DFT results

Compound & Space group & Functional & Fermi-level DOS projected onto Sc 3d orbitals (per eV per Sc atom) & Fermi-level DOS projected onto Zr 4d orbitals (per eV per Zr atom) & Fermi-level DOS projected onto Cu 3d orbitals (per eV per Cu atom) & Fermi-level DOS projected onto Si 3p orbitals (per eV per Si atom) \\
\hline
Sc$_{2}$ZrCu$_{4}$Si$_{4}$ & Immm, orthorhombic & r2SCAN & 0.47 & 0.88 & 0.080 & 0.15 \\